DD-PBE0 on HSE06 geometries gives a nitrogen-on-oxygen substitution (NO) in alpha-quartz SiO<sub>2</sub> (charge 0, spin 1/2, about C1 symmetry, nucleus: O with 2 Si at 1.61 Å, 2.79 Å from the atom with the most spin) an a<sub>iso</sub>(¹⁷O) of 1.11 MHz, a ¹⁷O dipolar hyperfine coupling T (A∥ = a<sub>iso</sub> + 2T) of -0.53 MHz, an eQV_zz/h at the ¹⁷O nucleus of -5.44 MHz and a Voronoi spin population of the atom of 0.001 electrons.
r2SCAN on HSE06 geometries predicts that a tin-on-hafnium substitution (SnHf) in monoclinic HfO<sub>2</sub> (charge -1, spin 1/2, about C1 symmetry, nucleus: O with 2 Hf at 2.02 to 2.10 Å and 1 Sn at 2.09 Å, 2.09 Å from the atom with the most spin) (remark: this charge is never the stable one; in a test radical the isotropic part was over 25% off the all-electron value) has an a<sub>iso</sub>(¹⁷O) of -75.9 MHz and a ¹⁷O dipolar hyperfine coupling T (A∥ = a<sub>iso</sub> + 2T) of -9.68 MHz.
PBEsol on HSE06 geometries gives a phosphorus-on-aluminum substitution (PAl) in α-Al<sub>2</sub>O<sub>3</sub> (charge -3, spin 1/2, about C1 symmetry, nucleus: O with 3 Al at 1.77 to 1.83 Å, 2.38 Å from the atom with the most spin) (remark: this charge is never the stable one) an a<sub>iso</sub>(¹⁷O) of -74.7 MHz, a ¹⁷O dipolar hyperfine coupling T (A∥ = a<sub>iso</sub> + 2T) of -13.5 MHz, an eQV_zz/h at the ¹⁷O nucleus of 3.07 MHz and a Voronoi spin population of the atom of 0.091 electrons.